Simulation summary

We ran vdW-DF3-opt2 on Sr$_{4}$N$_{2}$Cl$_{5}$ (Immm) and found that its magnetic moment is 0.00 μB per atom. When SmZrSn (I4/mmm) is calculated with r²SCAN (remark: 4f moments left out), the magnetic moment is 0.55 μB per atom. When zinc indium aluminum telluride (ZnInAlTe$_{4}$) (I-4) is calculated with r²SCAN, the shear modulus G is 19 GPa and the Young's modulus of elasticity is 47 GPa. Experimentally, GeSe2 (phase not stated) has a formation enthalpy of -90 kJ/mol, or -0.311 eV/atom (298 K). We ran r²SCAN on GeSe$_{2}$ (Fd-3m) and found that its E$_{form}$ is -0.13 eV atom⁻¹.